Simulation summary

MACE-MPA-0 (machine-learned potential) predicts that monoclinic Sr2SeSO6 in #6 (remark: without LO-TO splitting) has a highest-frequency Γ mode without LO–TO splitting of 869 cm-1.
DFT-PBEsol gives Ba2ZrTiO6 in P4/mmm (+2.4% uniaxial strain along [001]) a mean ε<sub>trans</sub> of -0.524 %.